First-principles data

We ran r2SCAN+SOC on a neutral iridium vacancy (site 3 of 3) in orthorhombic intermetallic Ta3Ir5 (space group Cmmm, #65) (32-atom supercell) and found that its density of states within about 0.4 eV of the Fermi level is 0.618 states/eV per atom.
When vacancy-ordered double perovskite Rb2TiBr6 is calculated with r2SCAN, the longitudinal speed of sound in a polycrystal is 2.439 km/s, the transverse speed of sound in a polycrystal is 1.356 km/s and the elastic Debye temperature is 140.7 K.
We ran r2SCAN+D3(BJ)+SOC on monoclinic SrTeF6 (space group C2/m, #12) and found that its volume is 20.9 Å³ per atom.
We ran SCAN+rVV10 on NbWS4 (space group P2/m) (remark: doubtful: it includes the strain energy of another functional's geometry) and found that its energy of mixing from NbS2 and WS2 in the R-3m structure is 5.313 meV/atom.
We ran SOGGA on a neutral Li-on-Ge antisite in Li2CoGeS4 (space group Pc) (32-atom cell) and found that its theoretical widest gap near the Fermi level is 0.209 eV and its theoretical gap between filled and empty levels is 0.000 eV.
We ran HSE06 on tetragonal Bi2O2Te (space group I4/mmm, #139) and found that its theoretical band gap is 0.32 eV.
We ran r2SCAN on hexagonal iron aluminum silicide Fe3Al2Si (space group P6_3/mmc, #194) and found that its lattice constant a is 4.808 Å, its lattice constant c is 7.420 Å, its density is 5.580 g/cm³, its mean distance to the nearest neighbour is 2.457 Å and its shortest distance between two atoms is 2.330 Å.
When tetragonal barium titanium nickel arsenide BaTiNiAs2 (space group I-4m2, #119) is calculated with HSE06 (remark: doubtful: it includes the strain energy of another functional's geometry), the formation energy is -1.04 eV per atom.
When the (100) surface plane of monoclinic Zn2SiF8 (space group C2/m, #12) (film thickness 8.7 Å) is calculated with AM05, the theoretical smallest direct gap is 4.139 eV.
We ran PBEsol on a (010) film of Ba4Ag2N (about 12 Å thick (on the ordered crystal's own axes)) and found that its density of states within about 0.2 eV of the Fermi level is 0.868 states/eV per atom.
When Ru substituting for Nb in A15 Nb3Pt (space group Pm-3n) (1 in 24) is calculated with HSE06, the density of states within about 0.4 eV of the Fermi level is 0.791 states/eV per atom.
We ran r2SCAN on a neutral As vacancy in CoPd5As (space group P4/mmm) (28-atom cell) and found that its density of states within about 0.4 eV of the Fermi level is 0.585 states/eV per atom, its net spin moment of the cell is 0.000 μB and its largest spin moment on one atom is 2.447 μB.
When a neutral N vacancy (site 2 of 2) in Zr8In2C3N3 (space group P-3m1) (48-atom cell) is calculated with r2SCAN+SOC, the density of states within about 0.4 eV of the Fermi level is 0.314 states/eV per atom.
When a neutral scandium vacancy (site 1 of 6) in triclinic magnesium scandium nitride MgSc3N (space group P1, #1) (30-atom supercell) is calculated with HSE06, the density of states within about 0.4 eV of the Fermi level is 0.626 states/eV per atom.
When a lead substitutional on magnesium in tetragonal magnesium manganese phosphide MgMnP (space group P4/nmm, #129) (substituted fraction x = 1/8) is calculated with r2SCAN, the density of states within about 0.4 eV of the Fermi level is 0.428 states/eV per atom, the spin polarisation near the Fermi level is -25.30 %, the net spin moment of the cell is 29.63 μB and the largest spin moment on one atom is 3.700 μB.
We ran HISS on double perovskite Ca2ScOsO6 (remark: not the ground state) and found that its theoretical band gap is 2.78 eV.
When orthorhombic strontium iron nitride SrFeN2 (space group Cmce, #64) is calculated with PET-OMat-S (machine-learned potential), the formation energy is -0.55 eV per atom.
We ran r2SCAN+SOC on the (001) surface plane of monoclinic intermetallic TaNb2W8 (space group C2/m, #12) (film thickness 20.6 Å) and found that its surface energy is 3.68 J/m².
We ran HSE06 on the (100) surface of Mg2YGa4 (space group C2/c) (8.1 Å film) and found that its work function is 3.87 eV.
When a film, in (100) orientation, of intermetallic Nb2In5 (approximately 10 Å thick, with Al on the outermost In sites) is calculated with mBEEF, the density of states within about 0.2 eV of the Fermi level is 0.701 states/eV per atom.
We ran vdW-DF-cx on a 2D form of Hf4ZrS4Se6 and found that its electron affinity is 5.16 eV.
When rhombohedral Mg2Pb3S3Se2 (space group R3m, #160) is calculated with rVV10, the electron effective mass is 0.29 electron masses.
When a neutral Ga vacancy (site 3 of 6) in InGa6P3As4 (space group R3m) (42-atom cell) is calculated with LDA, the theoretical gap between filled and empty levels is 0.000 eV.
We ran HSE06 on a lithium substitutional on silicon in C40 TaSi2 (doped with 16.7% lithium) and found that its density of states within about 0.4 eV of the Fermi level is 0.385 states/eV per atom.
When a neutral arsenic vacancy in hexagonal strontium rhodium arsenide SrRhAs (space group P6_3/mmc, #194) (supercell size: 24 atoms, reference: pure elements) is calculated with HSE06 (remark: doubtful: it includes the strain energy of another functional's geometry), the formation energy is 2.85 eV.
When the (010) surface plane of orthorhombic CsHO (space group Pnma, #62) (film thickness 8.6 Å) is calculated with r2SCAN, the electron affinity is 0.45 eV.
We ran PBEsol on the (10-10) surface plane of hexagonal intermetallic CaAu2In (space group P6_3/mmc, #194) (film thickness 4.1 Å) and found that its density of states within about 0.2 eV of the Fermi level is 0.370 states/eV per atom.
We ran r2SCAN on monoclinic CuZnHgBSe4 (space group C2, #5) and found that its volume is 21.0 Å³ per atom.
When a neutral V-on-Ge antisite in VCrMnGe (space group F-43m) (32-atom cell) is calculated with r2SCAN (remark: doubtful), the density of states within about 0.4 eV of the Fermi level is 0.487 states/eV per atom, the spin polarisation near the Fermi level is -77.62 %, the net spin moment of the cell is 15 μB and the largest spin moment on one atom is 1.962 μB.
When Mg substituting for Al in Zr3AlC2 MAX phase (space group P63/mmc) (1 in 6) is calculated with r2SCAN, the substitution energy is 1.03 eV.
We ran BEEF-vdW on the (10-10) surface of Ti2ZnAl3 (space group P63/mmc) (8.9 Å film) and found that its density of states within about 0.2 eV of the Fermi level is 0.916 states/eV per atom.
When tetragonal intermetallic Ti5TaIr2 (space group P-4m2, #115) is calculated with optPBE-vdW, the density of states within about 0.4 eV of the Fermi level is 1.206 states/eV per atom.